Within DFT-HSE06, Rb3BiAs6Se12 in P-3 is found to have a m_e* of 0.36 m₀.